At the DFT-PBEsol level, TiNbAlC [P-6m2] shows a N(E) within ~0.4 eV of EF of 0.365 states/eV per atom and an E − E(P-3m1 order, 0% unlike pairs) of 3.040 meV/atom.

According to GW (G0W0 from r2SCAN), Cd3BeSe4 [R3m] has a calculated band gap of 1.89 eV.

According to DFT-r2SCAN, Ti7CoCu8 [Pmm2] (ε_[001] = -1.5%, uniaxial) has an a of 3.117 angstrom, a b lattice parameter of 12.26 angstrom, a cell parameter along the c axis of 5.733 angstrom, a density ρ of 6.839 g/cc, a mean nearest-neighbor separation of 2.529 angstrom and a shortest Co–X distance (X in the first shell) of 2.446 angstrom.

According to MS1, CaNi2GeSi [P4/nmm] (fixed CaPt2GeSi cell) has a N(E) within ~0.2 eV of EF of 0.576 states/eV per atom.

According to DFT-PBEsol, Ir4Ni3Ag [P-4m2] (on the lattice of Co4Ni3Ag) has a N(E) within ~0.2 eV of EF of 0.909 states/eV per atom.

At the r2SCAN+D4 level, Al3S4 [Fd-3m] shows a cell volume per atom of 17.7 Å3/atom.

According to DFT (LDA), Mg2SiS4 [P-3m1] has a calculated band gap of 2.16 eV.

At the GW (G0W0 from PBE) level, ScLaAl2O6 [P-3m1] shows a calculated smallest direct gap of 5.652 eV.

At the PBEsol+DMFT level, Hf2VS4Se2 [P3m1] shows a highest long-lived on-site d-electron moment in the paramagnetic (PM) phase of 0.685 Bohr magnetons, a maximum equal-time d-shell moment of 1.895 Bohr magnetons and a quasiparticle mass enhancement 1/Z of 1.731.

According to DFT-PBEsol, TiTaFeCo [F-43m] has an elastic stiffness coefficient c12 of 165.0 GPa, an elastic stiffness coefficient c44 of 68.09 GPa, a maximum local spin moment of 1.004 Bohr magnetons, an E_MCA (positive: easy axis, negative: easy plane) of 0.000 meV/atom, a K_MCA (> 0 for an easy axis) of 0.000 MJ/m³ and an orbital contribution to the magnetic moment of the most magnetic element of 0.057 Bohr magnetons.

At the DFT-PBEsol level, YGaCO [R-3m] shows a bulk modulus B0 of 156 GPa.

At the evGW0@PBEsol level, PbH4 [C2/c] shows a calculated band gap of 6.17 eV.